DFT results

## intermetallic Ir4ZnAl3 (space group #229)
DFT-PBEsol results
ΔHf: -0.8 eV/atom

## Ti3B4Sb (space group #187)
phonons alone in r²SCAN, at 300 K results
electron λ_mfp (300 K, r2SCAN): 9.2 nm

## yttrium bromide (YBr3) (space group #194)
the Bethe-Salpeter equation (on r²SCAN's bands) results
BSE binding energy of the lowest singlet exciton: 0.937 eV
energy separation from S1 to the first bright excitonic state: 348 meV
first bright exciton's total oscillator strength: 0.93 per nm³
oscillator strength of the first bright exciton along its strongest polarization direction: 2.8 per nm³
exciton singlet–triplet splitting: 40.0 meV

## K2Ti2Sn2O7 (space group P-3m1)
DFT-r2SCAN results
total magnetic moment per atom: 0.0 Bohr magnetons per atom

## ordered Sn0.5Ge0.5P2 (space group #62)
r²SCANh results
calculated band gap Eg: 1.7 eV

## Hg3As2O6 (space group P-31m)
DFT-r2SCAN results
ΔHf: -0.9 eV/atom

## MgHg (space group Pm-3m)
r²SCAN+rVV10 results
crystallographic density Dx: 9.25 g cm⁻³
formation energy with respect to competing phases: -33 meV per atom
crystal binding energy relative to isolated atoms: 1.52 eV/atom
density of states at the Fermi level: 0.31 per eV per atom

## silver selenide (Ag2Se) (space group #63)
DFT-HSE06 results
calculated direct band gap: 1.46 eV
crystallographic density Dx: 6.65 g cm⁻³
measured: Ag2Se (P212121): band gap 0.07 eV (approximate); Ag2Se (α, orthorhombic, P212121): density 8.24 g/cm³ (X-ray)

## cesium yttrium mercury telluride (CsYHgTe3) (space group #63)
r²SCAN+rVV10 results
remark: without LO-TO splitting
highest phonon wavenumber at q = 0 (without LO–TO splitting): 173 cm^-1

## cesium sodium actinium oxide (CsNaAc2O4) (space group #156)
DFT-PBEsol results
ion-clamped dielectric constant: 3.98
min ω_opt(Γ): 23 cm^-1
maximum zone-center phonon frequency with LO-TO splitting: 445 cm^-1
lattice contribution to the static permittivity: 16.8
average frequency ω_avg of the polar lattice vibrations: 110 cm^-1

## Ga4GeS4 (space group #205)
DFT-r2SCAN results
ion-clamped dielectric constant: 7.48

## ordered CdI0.5Br0.5 (space group #156)
HSE06 with spin-orbit coupling results
valley splitting at the valence band maximum (HSE06): 46 meV
HSE06+SOC band gap indirectness (E_dir − Eg): 0.02 eV

## scandium zinc antimonide (ScZn9Sb2) (space group #150)
r²SCAN+rVV10 results
ΔHf: -0.1 eV/atom

## CaAlSiH (space group #164)
r²SCAN+D3 results
total magnetic moment per atom: 0.0 Bohr magnetons per atom

## LiSr2SbO (space group #123)
DFT-r2SCAN results
crystallographic density Dx: 4.55 g cm⁻³
formation energy with respect to competing phases: 64 meV per atom
crystal binding energy relative to isolated atoms: 3.92 eV/atom

## K2PdSe2 (space group Immm)
r²SCAN+rVV10 results
crystallographic density Dx: 4.30 g cm⁻³
formation energy with respect to competing phases: -63 meV per atom
crystal binding energy relative to isolated atoms: 3.39 eV/atom

## CsGaO2 (space group I-42d)
DFT-r2SCAN results
remark: without LO-TO splitting
highest phonon wavenumber at q = 0 (without LO–TO splitting): 818 cm^-1

## magnesium cobalt silicide (Mg3Co4Si4) (space group #217)
DFT-PBEsol results
calculated band gap Eg: 0.0 eV

## silver niobium telluride (Ag3NbTe4) (space group #215)
DFT-r2SCAN results
ion-clamped dielectric constant: 7.20

## KLa2CuTeS3 (space group #63), element: K
PBEsol, harmonic results
one-dimensional root mean square displacement of potassium atoms at 298 K (PBEsol): 0.194 Å

## KMn2PSe (space group #107)
r²SCAN+rVV10 results
effective mass of electrons: 1.63 mₑ

## LiCuWSe4 (space group I222)
DFT-HSE06 results
calculated band gap Eg: 1.7 eV

## intermetallic CsPt2Bi2 (space group #139)
r²SCAN+rVV10, from the optical spectrum results
intraband plasma frequency: 4.41 eV

## La2MgO4 (space group P42/ncm)
DFT-r2SCAN results
total magnetic moment per atom: 0.0 Bohr magnetons per atom